{"formula": "gas-phase formation of In(CH₃)₂F and Al(CH₃)₂F from In(CH₃)F₂ and Al(CH₃)₃ via ligand exchange", "xc": "ωB97X-D3(BJ)", "In-F distance (reacting bond in the first reactant) [Å]": 1.95, "In-F Mayer bond order (reacting bond in the first reactant)": 0.84, "Hirshfeld charge on the In in the first reactant [e]": 0.81, "Al-C distance (reacting bond in the second reactant) [Å]": 1.96, "Al-C Mayer bond order (reacting bond in the second reactant)": 1.05, "Hirshfeld charge on the Al in the second reactant [e]": 0.59}